At the r2SCAN level, Ca2IrPd3Si4 (P-4m2) shows an average QTAIM atomic volume of Ca of 12.9 Å³, an average QTAIM atomic volume of Ir of 23.7 Å³, an average QTAIM atomic volume of Pd of 20.9 Å³ and an average QTAIM atomic volume of Si of 14.7 Å³. At the r2SCAN level, MgAg<sub>2</sub>Al (Fm-3m) shows an average QTAIM atomic volume of Mg of 5.7 Å³, an average QTAIM atomic volume of Ag of 24.1 Å³ and an average QTAIM atomic volume of Al of 13.5 Å³. At the r2SCAN level, KBiP4O12 (P21/c) shows an average QTAIM atomic volume of K of 21.2 Å³, an average QTAIM atomic volume of Bi of 16.3 Å³, an average QTAIM atomic volume of P of 2.9 Å³ and an average QTAIM atomic volume of O of 16.0 Å³. According to r2SCAN, AgTeF<sub>5</sub> (C2/c) has an average QTAIM atomic volume of Ag of 21.1 Å³, an average QTAIM atomic volume of Te of 13.5 Å³ and an average QTAIM atomic volume of F of 16.8 Å³. According to r2SCAN+rVV10, K3Al2Bi3 (Cmcm) has an average QTAIM atomic volume of K of 24.7 Å³, an average QTAIM atomic volume of Al of 14.0 Å³ and an average QTAIM atomic volume of Bi of 61.3 Å³. According to r2SCAN, Ca<sub>3</sub>Ni<sub>2</sub>Pd<sub>7</sub> (R-3m) has an average QTAIM atomic volume of Ca of 13.6 Å³, an average QTAIM atomic volume of Ni of 13.6 Å³ and an average QTAIM atomic volume of Pd of 20.4 Å³. At the r2SCAN level, Sc<sub>4</sub>C<sub>2</sub>SbS (P-6m2) shows an average QTAIM atomic volume of Sc of 10.2 Å³, an average QTAIM atomic volume of C of 18.4 Å³, an average QTAIM atomic volume of Sb of 32.4 Å³ and an average QTAIM atomic volume of S of 23.4 Å³. According to r2SCAN, RhPdPtSn (Pmmm) has an average QTAIM atomic volume of Rh of 15.6 Å³, an average QTAIM atomic volume of Pd of 15.2 Å³, an average QTAIM atomic volume of Pt of 18.0 Å³ and an average QTAIM atomic volume of Sn of 14.3 Å³. According to r2SCAN, cubic Sr2Si (Fm-3m) has an average QTAIM atomic volume of Sr of 24.5 Å³ and an average QTAIM atomic volume of Si of 61.9 Å³. According to r2SCAN, Ba2Sr6Pd (Fm-3m) has an average QTAIM atomic volume of Ba of 53.7 Å³, an average QTAIM atomic volume of Sr of 51.2 Å³ and an average QTAIM atomic volume of Pd of 61.1 Å³. According to r2SCAN, Sc<sub>4</sub>Cu<sub>2</sub>AgGa (R-3m) has an average QTAIM atomic volume of Sc of 11.8 Å³, an average QTAIM atomic volume of Cu of 22.6 Å³, an average QTAIM atomic volume of Ag of 26.9 Å³ and an average QTAIM atomic volume of Ga of 26.1 Å³. At the r2SCAN level, tetragonal CeFe2Si2 (I4/mmm, #139) shows an average QTAIM atomic volume of Ce of 19.2 Å³, an average QTAIM atomic volume of Fe of 13.5 Å³ and an average QTAIM atomic volume of Si of 18.1 Å³. At the r2SCAN+rVV10 level, CsK2Bi (Fm-3m) shows an average QTAIM atomic volume of Cs of 41.6 Å³, an average QTAIM atomic volume of K of 24.1 Å³ and an average QTAIM atomic volume of Bi of 74.2 Å³. According to r2SCAN+rVV10, TaTe3 (P21/m) has an average QTAIM atomic volume of Ta of 15.3 Å³ and an average QTAIM atomic volume of Te of 31.7 Å³. According to r2SCAN, LaCuSn (P63/mmc) has an average QTAIM atomic volume of La of 23.8 Å³, an average QTAIM atomic volume of Cu of 19.7 Å³ and an average QTAIM atomic volume of Sn of 32.0 Å³. According to r2SCAN+rVV10, SiAs<sub>4</sub>Te<sub>7</sub> (P-3m1) has an average QTAIM atomic volume of Si of 17.6 Å³, an average QTAIM atomic volume of As of 20.7 Å³ and an average QTAIM atomic volume of Te of 32.6 Å³.